Simulation summary

Within r²SCAN+rVV10, NbP(103) [I4₁md]/Sb₂Te₃(0001) [R-3m] (remark: this method failed a lab check: work of separation) is found to have a W_sep of 0.558 J/m².
GaP(110) [F-43m] grown on LiF(100) [Fm-3m], coincidence cell 2 was studied in r²SCAN+rVV10 with HSE06 band edges, where its VBO (film − the substrate) equals 4.87 eV and its CBO (film − the substrate) equals -4.77 eV.
Within r²SCAN+rVV10, Al(110) [Fm-3m]/AgGaS₂(101) [I-42d] (remark: this method failed a lab check: work of separation) is found to have a W_sep of 1.38 J/m².
the SnI₄O₁₂ homobilayer was studied in r²SCAN+rVV10 (remark: this method failed a lab check: normal stiffness), where its normal stiffness equals 133 GPa/nm.